DFT results

[r²SCAN ΔSCF on r²SCAN+rVV10 geometries] Ru(0001), with a quarter layer of O in hcp hollows (2×2), surface Ru atom (bonded to 9 Ru, and to Cl of the adsorbate; 1.2 Å below the adsorbate-free surface's top heavy atom) beside intact adsorbed SiMeCl3, coverage 0.99 per nm² (remark: its lab check passed, but had no case like this; at best metastable, as a reacted form is lower): Ru 3d5/2 core-level binding energy (CLBE, Fermi-level reference, aligned to one measured peak) = 279.58 eV, binding energy offset of the ruthenium 3d5/2 photoemission peak from the substrate's own peak = -0.42 eV, initial-state term of ΔEB(Ru 3d5/2) relative to the substrate line = -0.38 eV, final-state contribution to the Ru 3d5/2 core-level shift relative to the substrate peak = -0.04 eV